Simulation summary

1. In1 Ru5 Sc2 Si2 (#127): r²SCAN average imaginary part of the interband relative permittivity (800–2500 nm) 22
2. Br1 Ca1 P1 Yb1 (#160): r2SCAN+rVV10 average imaginary part of the interband relative permittivity (800–2500 nm) 4.7
3. Ga1 Mo1 Zr2 (#123): r²SCAN average imaginary part of the interband relative permittivity (800–2500 nm) 30
4. Ag1 Cu5 Pd4 (#123): r²SCAN average imaginary part of the interband relative permittivity (800–2500 nm) 29
5. Cu2 In1 Ru1 Y4 (#166): r²SCAN average imaginary part of the interband relative permittivity (800–2500 nm) 36
6. Pd5SnBi (P4/mmm): r²SCAN average imaginary part of the interband relative permittivity (800–2500 nm) 44
7. La4 S2 Sb1 Si1 (#10): r2SCAN+rVV10 average imaginary part of the interband relative permittivity (800–2500 nm) 5.7
8. Pt1 Se5 V1 (#63): r2SCAN+rVV10 average imaginary part of the interband relative permittivity (800–2500 nm) 21